Computed values

high tridymite (silica), +0.75% [0001]/[1-100] shear strain by PBE → electron effective mass 0.59 m0; vs experimental value: SiO2 (amorphous): electron mass = 0.5 m_e (film, tunnelling effective mass, thermally grown thin oxide, Fowler-Nordheim tunnelling)
cubic barium titanate (space group Pm-3m), -1.2% equibiaxial strain in (001) by PW91 → electron effective mass 0.61 m0; vs experimental value: unstrained BaTiO3 (phase not stated): electron mass = 10 m_e (smallest effective mass, slightly oxygen-deficient)
Cd₃Mg₄O₇ (space group Imm2), uniaxially strained by +1% along [010] by r2SCAN → electron effective mass 0.28 m0
InSbSe₃ (space group R3m), under biaxial strain of +1.5% in the (0001) plane, other dimensions fixed by rVV10 → electron effective mass 0.30 m0
thenardite (sodium sulfate) (space group Fddd), +3% equibiaxial strain in (001) by RPBE → electron effective mass 0.54 m0
ordered Cd₀.₂₅Hg₀.₂₅Zn₀.₅S (space group Cm), -2.4% equibiaxial strain in (010) by r2SCAN → electron effective mass 0.15 m0
SnGe3O8 (space group Cmmm), -4.5% uniaxial strain along [001], other dimensions held by PBE → electron effective mass 0.24 m0
half-Heusler TaFeSb (space group F-43m) by PBEsol → electron effective mass 0.34 m0
GeSb₂S₂Te₂, isolated sheet by LDA (remark: doubtful) → electron effective mass 0.12 m0
LiInSe2 (space group I4/mcm) by LDA → electron effective mass 0.20 m0
cadmium bromide, isolated sheet, keeping the CdCl₂ lattice by LDA → electron effective mass 0.34 m0
ordered W₀.₅Mo₀.₅Te₂ (space group P-6m2), +3% equibiaxial strain in (0001) by SCAN → electron effective mass 0.70 m0